Q: What does r2SCAN+rVV10 give for K3BiTe3 (#198)?
A: The enthalpy of formation is -0.95 eV per atom.

Task: estimate the r2SCAN+U result for CuMg4O5 (#87).
Answer: enthalpy of formation -2.56 eV per atom

Task: estimate the HSEsol result for CuZn2Te2I (#156).
Answer: enthalpy of formation -0.50 eV per atom

Q: What does r2SCAN+rVV10 give for Zn6GaAlSb4Te5 (#4)?
A: The enthalpy of formation is -0.34 eV per atom.

Task: estimate the DFT (r2SCAN) result for lithium niobate-type ZnGeO3.
Answer: enthalpy of formation -1.69 eV per atom

Task: estimate the DFT (r2SCAN) result for AgCuB2Se4 (#82).
Answer: enthalpy of formation -0.13 eV per atom

Task: estimate the DFT (r2SCAN) result for Ti8CN7 (#225).
Answer: enthalpy of formation -1.85 eV per atom

Q: What does DFT (r2SCAN) give for Sr3MgIrO6 (#167)?
A: The enthalpy of formation is -2.50 eV per atom.